dissociation of adsorbed CHCNH into adsorbed CHCN and H on the Co/Si-terminated CoSi₂(110) surface by rev-vdW-DF2 => N-H distance in the transition state (breaking bond) 1.45 Å, magnitude of the transition state's imaginary frequency (rigid slab) 1159 cm-1, net Bader charge on the adsorbate in the transition state -1.77 e, zero-point correction to the forward barrier -0.21 eV
HfZrO₄ (P1̄), P at the O position (PO), chemically ordered alloy, 2i lattice site, neighbour shell of 1 Hf, 2 Zr and 1 O with mean radius 2.20 Å, chemical potential limit most favourable to the defect (P: 0 eV, O: -3.99 eV, pure elements taken as zero) by r2SCAN with HSE06 band edges (remark: not checked against measurements) => formation energy with Fermi level at valence band top (charge -2) 13.16 eV
V_O–N complex near the a-Al₂O₃/1L-WSe₂ interface, d_int = 1.7 Å (in a-Al₂O₃, from interface #1) by r2SCAN+rVV10 (remark: one site in one model; one charge is only metastable; the same calculation in HSE06 missed its lab check) => transition level above valence band of monolayer WSe2 (+1/0) -0.72 eV, transition level above valence band of monolayer WSe2 (0/-1) -0.38 eV
Al(CH₃)₃(ads) on Al₃Ti(110) (Al-term., 8.6 CH₃/nm² preadsorbed), cell cross-section 1.4 nm^2 by r2SCAN+rVV10//rev-vdW-DF2 (remark: the same calculation in rev-vdW-DF2 missed its lab check on clean surfaces; the surface itself rearranges; the layer rearranges into a lower form than its reference; an adsorbed state may be short-lived; it may split as it lands; the layer has a lower arrangement that the search missed; the layer is metastable; it binds differently on the clean surface) => change in adsorption energy from the clean surface (positive if weaker) 0.62 eV
Ga-Zn-O in the amorphous phase (Ga:Zn at. ratio 1:2), Zn atom (bonded to 4 O at 1.88 to 2.10 Å) (the higher in coupling of 2 such), non-defective cell, melt-quench realization 7 by r²SCAN (remark: such values missed their lab check; a learned potential made the glass) => quadrupole coupling C_Q of ⁶⁷Zn 31.6 MHz, field-gradient asymmetry η 0.82
m-HfO₂, defect pair of In at the Hf position and F at the O position (InHf–FO), charge +1, spin 1/2, on the O site with 3 Hf at a mean 2.08 Å, about C1 symmetry, nucleus: In with 6 O at 2.09 to 2.31 Å and 1 F at 2.38 Å, part of the defect, 2.2 Å from the atom with the most spin by DD-PBE0 on HSE06 geometries (remark: the isotropic part lacks core polarization) => isotropic ¹¹⁵In hyperfine coupling a -81.9 MHz, axial ¹¹⁵In hyperfine coupling b (A∥ = a + 2b) -1.51 MHz
dangling bond on a germanium atom with two Ge and one O nearest neighbors, in the vicinity of the Al₂O₃/Ge(001) interface, 0.3 Å into the Ge from interface 2, the lower (001) face of Ge against Al2O3, total charge 0, reaction: Ge-H + H′2 → Ge-H′ + HH′ by r2SCAN + transition-state theory with a kT/h prefactor (remark: one path at one site in one model; more than one step, with one saddle converged; not checked against measurements) => log10 of the zero-point-corrected forward rate per second (at 125 °C) -7.7, log10 of the zero-point-corrected forward rate per second (at 400 °C) 0.9, log10 of the zero-point-corrected reverse rate per second (at 125 °C) -7.7, log10 of the zero-point-corrected reverse rate per second (at 400 °C) 0.9
inward N diffusion at Ru(101̄1), 10.6 at./nm² of adsorbed N (7 per simulation cell), weakest-bound atom migrating from the shallower (≤ 2.15 Å) to the deeper (2.15–4.3 Å) subsurface region, most stable site in each, others as surface spectators by BEEF-vdW + harmonic transition-state theory on rescaled rev-vdW-DF2 geometries and vibrations (remark: not checked against measurements) => log10 of the rate constant in s⁻¹ (200 °C) -1.1, log10 of the rate constant in s⁻¹ (300 °C) 1.4, log10 of the rate constant in s⁻¹ (400 °C) 3.1
3C-SiC (F4̄3m), interstitial N atom (Nᵢ), 3C polytype, charge 0, C2v symmetry, local vibrational mode: the 2nd highest of 4, mostly of atoms other than the defect's N by r²SCAN => share of the mode's kinetic energy (on a C 1.39 Å from the defect's N) 0.74, share of the mode's kinetic energy (on a nearby Si, the higher in share of 2 such) 0.10, share of the mode's kinetic energy (on a nearby Si, the lower in share of 2 such) 0.10
rearranged form of hydroxylated hexagonal La2O3(0001), with OH, after replacing 10.0 OH per nm² by Br, removal of one surface atom as LaBr3(g), 1.20 nm² cell by rev-vdW-DF2//r2SCAN+rVV10 (remark: not checked against measurements; a rebuilt layer, which a real surface needn't reach; an upper bound) => removal energy (at the easiest site found, with any ligands taken from the surface) 5.65 eV
bond scission step AlH(CH₃)₂* → Al(CH₃)₂* + H* on the Al/Ir-terminated (110) facet of IrAl at an initial coverage of 7.8 Cl* per nm², cell cross-section 1.02 nm^2 by r2SCAN+rVV10//rev-vdW-DF2 (remark: the same calculation in rev-vdW-DF2 missed its lab check on clean surfaces' barriers; the saddle has no imaginary mode on a rigid slab; the layer rearranges into a higher form than its reference, and a lower one may exist; any barrier to entering the layer is left out; the saddle is mainly another motion than the bond's breaking; the top lies below the separated reactants or products) => energy of the transition state relative to the gas-phase reactant -2.11 eV
a-In–Ga–Zn–O with cation ratio In:Ga:Zn = 1:1:4, O atom (neighbours Ga at 1.83 Å (which has 4 O), Zn at 1.93 Å (4 O), Zn at 1.94 Å (4 O)), non-defective cell, melt-quench realization 5 by HSE06 ΔSCF on r2SCAN geometries (remark: not checked against measurements; a learned potential made the glass) => core-level O 1s binding-energy shift (relative to its element's mean in the defect-free film) -0.18 eV
SiO₂/GaN system (polar GaN orientations), added O atom (bonded to 4 Ga at 2.00 to 2.09 Å; 1.3 Å into the GaN from the interface at the Ga face (0001) of GaN) at an N vacancy with added O (charge +1; 1.3 Å into the GaN from the interface at the Ga face (0001) of GaN) in a stack by r2SCAN ΔSCF on HSE06 geometries (remark: atoms' shifts narrowly missed their lab check; one small model of the interface; includes this model's interface dipole) => core-level O 1s binding-energy shift (relative to the mean line inside the amorphous SiO2 without the defect) 0.58 eV
NbAl3 (I4/mmm), Pt migration by the vacancy mechanism, on Al's site, paired with a vacancy of Al, rich limits set by the pure elements or spontaneous vacancies, ignoring other compounds by optB86b-vdW on r2SCAN geometries (remark: the same calculation in r2SCAN missed its lab check; diffusion in real samples may be far faster) => activation energy of diffusion with equilibrium vacancies (Nb-rich) 3.89 eV, activation energy of diffusion with equilibrium vacancies (Al-rich) 4.45 eV
gaseous Si(CH2tBu)Cl3, name: trichloro(neopentyl)silane by binary-encounter-Bethe (BEB) theory on G0W0 levels//ωB97X-D3(BJ) (remark: not checked against measurements) => total electron-impact ionization cross section at 100 eV 26.1 Å², total electron-impact ionization cross section at 200 eV 20.2 Å², total electron-impact ionization cross section at 500 eV 11.6 Å², total electron-impact ionization cross section at 1000 eV 6.99 Å²
amorphous In₂O₃, O atom (neighbours In at 2.00 Å (which has 4 O), In at 2.13 Å (6 O), In at 2.14 Å (6 O); 2.74 Å from the defect) at an O vacancy (charge +2; the missing O was bonded to 4 In; nearest metals In at 2.3 Å, In at 2.5 Å, In at 2.5 Å, In at 2.7 Å and In at 3.7 Å), broadening of 1 eV, energy axis shifted so the ZnO peak matches experiment by LAK with a full core hole on r2SCAN geometries (remark: such values missed their lab check; a learned potential made the glass) => peak energy of the O K-edge absorption (5th of 5 peaks) 546.8 eV
rearranged form of bare β-Si3N4(0001), one impact of a neutral 5 eV O atom, incident along the normal, aimed at a point 0.1 Å from the highest Si atom, on a line that passes 0.10 Å from Si 0.6 Å below the top and 1.66 Å from N at the top, slab at 0 K, at the moment of the greatest force on the projectile by r2SCAN molecular dynamics (remark: the total energy wasn't well conserved; one trajectory, not a mean) => kinetic energy of the projectile 0.48 eV
diffusion of N along the Σ3 (112) symmetric tilt grain boundary with a [11̄0] tilt axis in bcc W by r²SCAN (remark: this method missed its lab check) => energy of the substitutional N above the most stable state of N there 2.18 eV, energy of the interstitial N above the most stable state of N there 0.00 eV
reaction N2H4* → 2 NH2* on Rh(211) precovered with 1.7 (MeCp) per nm², cell cross-section 1.78 nm^2 by optB88-vdW//rev-vdW-DF2 (remark: not checked against measurements; the layer has a lower arrangement that the search missed) => reaction energy (each species adsorbed separately) -2.26 eV
SiCl₄ on δ-Ni₂Si(100) in the b < a < c setting, Ni-terminated, precovered with CO (5.7 nm⁻²), cell cross-section 1.05 nm^2 by r2SCAN+rVV10//rev-vdW-DF2 (remark: the same calculation in rev-vdW-DF2 missed its lab check on clean surfaces) => adsorption energy (negative if bound) -0.60 eV
adsorbate-free GaAs(001) with the c(4×4)α structure, reaction As4(g) → As4* (adsorption of a growth species), periodic surface cell, 1.28 nm² by HSE06-D3(BJ)//r2SCAN+rVV10 (remark: not checked against measurements) => adsorption energy (negative if bound) -1.59 eV
γ-InSe (R3m), interstitial Li atom (Liᵢ), atoms exchanged with reservoirs of the pure elements by HSE (remark: a lower state may be missing; not checked against measurements) => formation energy with Fermi level in mid gap -1.29 eV, most stable charge with Fermi level in mid gap 1 e, formation energy with Fermi level at valence band top (charge +1) -1.87 eV
Ni(dmap)2 adsorbed on Al/Ni-terminated NiAl(110) precovered with 4.9 C2H5 per nm², 1.64 nm² cell, dmap: 1-dimethylamino-2-propoxide by rev-vdW-DF2 (remark: this method missed its lab check on clean surfaces) => adsorption energy (negative if bound) -0.79 eV
gaseous c-C3F6O, name: hexafluoropropylene oxide by G0W0@ωB97X-D3(BJ)//ωB97X-D3(BJ) (remark: not checked against measurements) => binding energy of occupied level 16 (counted from the highest, with levels of like energy grouped) 26.1 eV, binding energy of occupied level 17 (counted from the highest, with levels of like energy grouped) 35.7 eV, binding energy of occupied level 18 (counted from the highest, with levels of like energy grouped) 39.5 eV, binding energy of occupied level 20 (counted from the highest, with levels of like energy grouped) 41.3 eV
the reaction IrO(MeCp)* → IrO* + (MeCp)* on Ir(100) by harmonic transition-state theory on RPBE//rev-vdW-DF2 => log10 of the backward rate constant in s⁻¹ (300 °C, per site at unit coverages) -2.3
gas-phase abstraction Rh(EtCp)(chd) + OH → Rh(cyclo[CH2CHCHCHCHCH])(EtCp) + H2O, chd: 1,3-cyclohexadiene by r2SCAN-D4//ωB97X-D3(BJ) (remark: the same calculation in ωB97M-V missed its lab check on transition metals' reaction enthalpies) => reaction enthalpy at 298 K -146.3 kJ/mol
bare α-Al2O3(1-102), ordered monolayer of the thiol C8H18S (R-SH → RS* + H*, R = octyl, H* on a surface anion), 2.74 molecules per nm², 2 per cell by BEEF-vdW on rev-vdW-DF2 geometries (remark: not checked against measurements) => reaction energy per molecule (from the uncoated surface and the gas, negative if favourable) -1.52 eV
F adsorbed on clean Au(100), coverage 11.9 nm⁻², 1.34 nm^2 surface supercell by r2SCAN+rVV10 (remark: a rebuilt layer, which a real surface needn't reach; from a provisional projection) => mean F-Au ICOHP (added F bonded to 2 Au) -1.70 eV, mean F-Au bond order ICOBI (added F bonded to 2 Au) 0.23
α-cristobalite SiO₂(101) with 4.9 single Si-OH groups per nm², reaction O-Ni(iPr-amd)* + H2 → O-NiH* + HiPr-amd (co-reactant's ligand exchange; following O-H* + Ni(iPr-amd)2 → O-Ni(iPr-amd)* + HiPr-amd; the grafted Ni is bonded to one O and one OH of the surface; iPr-amd = N,N'-diisopropylacetamidinato), periodic surface cell, 1.63 nm² by rev-vdW-DF2//r2SCAN+rVV10 (remark: not checked against measurements; the reference surface isn't in its lowest form; the reference surface relaxed to a lower form; the surface has already gained unpaired spins) => adsorption energy before reaction (negative if bound) 0.34 eV
In2O3 (Ia-3) with B on 3.12% of the In sites (9.5×10²⁰ cm⁻³), periodic array of neutral dopants, site beside 6 O, at the undoped r2SCAN lattice, site symmetry 1, no spin-orbit coupling by r²SCAN (remark: not checked against measurements; another form is close in energy, and other methods may prefer it) => band velocity relative to the undoped band's (corrected for the array's band folding, conduction band, at the level that one electron per dopant would reach) 0.97, spectral weight kept by the unfolded band (conduction band, at the level that one electron per dopant would reach) 92 %, share of the band on B (conduction band, at the level that one electron per dopant would reach) 0.3 %, share of the band on the replaced atom before doping (conduction band, at the level that one electron per dopant would reach) 1.7 %
gas-phase reaction GeCl₄ + PH₃ → GeCl₃PH₂ + HCl by transition-state theory with Eckart tunneling on ωB97M-V//ωB97X-D3(BJ) (remark: this method missed its lab check on rates) => log10 of the reaction probability per collision (100 °C, high-pressure limit) -25.0, log10 of the reaction probability per collision (200 °C, high-pressure limit) -20.5, log10 of the reaction probability per collision (300 °C, high-pressure limit) -17.5, log10 of the reaction probability per collision (400 °C, high-pressure limit) -15.4
Li-substituted ZnSe (F-43m, 3.12% Li occupancy on the Zn site, 6.9×10²⁰ cm⁻³), periodic neutral impurities, r2SCAN lattice of the undoped host, spin-orbit coupling neglected by r²SCAN (remark: the same calculation in HSE06 missed its lab check) => calculated change in the band gap on doping (between the host-like band edges) 0.061 eV